Computed values

An In atom (neighbours O at 2.04, 2.08, 2.09 and 2.16 Å; nearest metal Zn at 3.06 Å; 2.76 Å from the defect) at interstitial H (charge +1; as a hydroxyl; nearest metals In at 2.6 Å, In at 2.6 Å, In at 2.8 Å, Zn at 2.9 Å and Zn at 3.1 Å) in amorphous In-Zn mixed oxide with a molar In-to-Zn ratio of 1:1 was studied in HSE06 ΔSCF on r2SCAN geometries (remark: not checked against measurements; a learned potential made the glass; without the cell's charged background, about 0.2 eV higher per unit of positive charge), where its In 3d chemical shift in binding energy, referenced to the average of all In sites in the defect-free film equals 0.50 eV. An In atom (with a share of the trapped electrons; neighbours O at 2.17, 2.29, 2.31 and 2.34 Å; nearest metal Ga at 2.60 Å; 3.25 Å from the defect) at interstitial H (charge -1; as a hydroxyl; nearest metals Ga at 2.4 Å, Ga at 2.5 Å, Ga at 2.6 Å, Ga at 2.6 Å and In at 2.8 Å) in amorphous In-Ga oxide (In:Ga = 1:2) was studied in r2SCAN ΔSCF (remark: not checked against measurements; a learned potential made the glass; metals trap two of the electrons, and in HSE06 such forms are almost never as stable as charge +1; includes a lasting rearrangement of the glass; without the cell's charged background, about 0.2 eV higher per unit of positive charge), where its In 3d chemical shift in binding energy, referenced to the average of all In sites in the defect-free film equals -0.25 eV. Within r2SCAN ΔSCF, an In atom (with a share of the trapped electrons; neighbours O at 2.14, 2.22, 2.27, 2.42 and 2.45 Å; nearest metal Zn at 3.02 Å; 3.4 Å from the defect) at an O vacancy holding one H (charge -1; as H on metal; the missing O was bonded to 2 In, 1 Ga and 1 Zn; nearest metals Zn at 1.9 Å, In at 2.3 Å, In at 2.3 Å, Ga at 2.5 Å and In at 3.4 Å) in a-InGaZnO (In:Ga:Zn = 1:2:1) (remark: not checked against measurements; a learned potential made the glass; it may ionize in a larger cell; metals trap two of the electrons, and in HSE06 such forms are almost never as stable as charge +1; without the cell's charged background, about 0.2 eV higher per unit of positive charge) is found to have an In 3d chemical shift in binding energy, referenced to the average of all In sites in the defect-free film of -0.88 eV. Within HSE06 ΔSCF on r2SCAN geometries, an In atom (with a share of the trapped electrons; neighbours O at 2.09, 2.19 and 2.26 Å; nearest metal Ga at 2.71 Å; 2.02 Å from the defect) at an O vacancy holding one H (charge -1; as H on metal; the missing O was bonded to 4 In; nearest metals In at 2.0 Å, In at 2.5 Å, In at 2.5 Å, Ga at 2.7 Å and In at 3.2 Å) in amorphous In-Ga-Zn oxide (In:Ga:Zn = 10:1:1) (remark: not checked against measurements; a learned potential made the glass; it may ionize in a larger cell; metals trap two of the electrons, and in HSE06 such forms are almost never as stable as charge +1; includes a lasting rearrangement of the glass; without the cell's charged background, about 0.2 eV higher per unit of positive charge) is found to have an In 3d chemical shift in binding energy, referenced to the average of all In sites in the defect-free film of -0.60 eV. An In atom (bonded to 5 O at 2.04 to 2.43 Å; 3.5 Å from the defect's centre; 0.5 Å into the amorphous InGaZnO4 from the interface) at an O vacancy with added S (charge +6; 0.9 Å into the amorphous InGaZnO4 from the interface) in a stack of amorphous InGaZnO4 with an amorphous Al2O3 overlayer was studied in PBEsol ΔSCF on HSE06 geometries (remark: atoms' shifts narrowly missed their lab check; one small model of the interface; includes a wider rearrangement of the stack; an unsure alignment; atoms move off their sites; a final state kept from drawing electrons into an empty level), where its In 3d binding energy shift with respect to the same atom without the defect equals 0.55 eV, its In 3d initial-state shift referenced to the same atom without the defect equals 0.60 eV and its screening part of the defect-induced In 3d core-level shift (same atom, with vs. without the defect) equals -0.05 eV. An In atom (neighbours O at 2.17, 2.18, 2.20, 2.24 and 2.27 Å; H at 1.84 Å; nearest metal In at 3.22 Å; 1.84 Å from the defect) at interstitial H (charge -1; as H on metal; nearest metals In at 1.8 Å, In at 2.0 Å, Zn at 2.9 Å, Zn at 3.1 Å and In at 3.4 Å) in amorphous In-Zn mixed oxide with a molar In-to-Zn ratio of 2:1 was studied in HSE06 ΔSCF on r2SCAN geometries (remark: not checked against measurements; a learned potential made the glass; usually not the lowest form at this charge; without the cell's charged background, about 0.2 eV higher per unit of positive charge), where its In 3d chemical shift in binding energy, referenced to the average of all In sites in the defect-free film equals -0.29 eV. An In atom (neighbours O at 2.00, 2.04, 2.06 and 2.18 Å; nearest metal In at 3.30 Å; 2.56 Å from the defect) at interstitial H (charge +1; as a hydroxyl; nearest metals Zn at 2.4 Å, Zn at 2.4 Å, In at 2.6 Å, Ga at 2.7 Å and In at 2.9 Å) in amorphous In-Ga-Zn oxide (In:Ga:Zn = 5:1:6) was studied in LAK ΔSCF on r2SCAN geometries (remark: not checked against measurements; a learned potential made the glass; without the cell's charged background, about 0.2 eV higher per unit of positive charge), where its In 3d chemical shift in binding energy, referenced to the average of all In sites in the defect-free film equals 0.44 eV. Within r2SCAN ΔSCF, an In atom (with a share of the trapped electrons; neighbours O at 2.16, 2.25, 2.28 and 2.31 Å; nearest metal Zn at 3.08 Å; 3.91 Å from the defect) at interstitial H (charge -1; as a hydroxyl; nearest metals In at 2.6 Å, In at 2.7 Å, Ga at 2.7 Å, In at 2.8 Å and In at 3.0 Å) in amorphous In-Ga-Zn oxide (In:Ga:Zn = 2:1:2) (remark: not checked against measurements; a learned potential made the glass; it may ionize in a larger cell; metals trap two of the electrons, and in HSE06 such forms are almost never as stable as charge +1; includes a lasting rearrangement of the glass; without the cell's charged background, about 0.2 eV higher per unit of positive charge) is found to have an In 3d chemical shift in binding energy, referenced to the average of all In sites in the defect-free film of -0.68 eV.